Calculated properties

Within r2SCAN0, CsPO3 (space group P213) is found to have an energy of formation of -2.46 eV per atom. Experiment gives CsPO3 (phase not stated) a formation enthalpy of -296.7 kcal/mol (298 K).
Within r2SCAN+rVV10, ScAuTe3 (space group P-1) is found to have a volume of 30.0 Å³ per atom.
Within r2SCAN+U, Mn3ZnO4 (space group Pmm2) is found to have an energy of formation of -1.89 eV per atom.
AgNbLa2 (space group P4/nmm) was studied in r2SCAN meta-GGA, where its density equals 6.91 g/cm³, its energy above competing phases equals 150 meV/atom, its cohesive energy equals 4.28 eV/atom and its states at Fermi level equals 0.97 per eV per atom.
Mo3Ti7Sc2N15 (space group C2/m) (no spin) was studied in r2SCAN meta-GGA, where its density equals 5.60 g/cm³, its cohesive energy equals 6.31 eV/atom and its states at Fermi level equals 0.178 per eV per atom.
Within r2SCAN meta-GGA, the (110) Ru2MnO6 surface (space group P42/mnm) is found to have an ionization potential of 6.09 eV.
Within r2SCAN+rVV10, SnMgLa2Te6 (space group P4mm) is found to have an energy of formation of -1.20 eV per atom.
Within r2SCAN+rVV10, SnScLaO5 (space group P21/c) is found to have a net moment of 0.00 μB per atom.
Within DFT (PBEsol), Mo6V3LiN12 (space group P21/c) is found to have a shear modulus of 162 GPa and a Young's modulus of 404 GPa.
Ga2Th3S2 (space group Immm) was studied in r2SCAN meta-GGA, where its bulk modulus equals 88 GPa.
Ti2SnO6 (space group Pca21) was studied in r2SCAN+rVV10, where its density equals 5.37 g/cm³, its energy above competing phases equals 16 meV/atom and its cohesive energy equals 6.27 eV/atom.
Within r2SCAN meta-GGA, Fe3Sr3N5 (space group P-1) is found to have a bulk modulus of 101 GPa.
Within r2SCAN meta-GGA, SrAl3B (space group Pmmm) is found to have an energy of formation of -0.30 eV per atom.
Within r2SCAN meta-GGA, InPtCo (space group Cmcm) is found to have a calculated band gap of 0.00 eV.
SnNiMg2 (space group F-43m) was studied in r2SCAN meta-GGA, where its volume equals 17.3 Å³ per atom.
Fe3Ag5F14 (space group R-3m) was studied in HSE06 hybrid DFT, where its calculated least direct gap equals 2.25 eV.